Simulation summary

At the TM level, W₄Te₇S in Pm, monoclinic shows an electronic density of states near the Fermi level (within about 0.4 eV) of 0.264 states/eV per atom.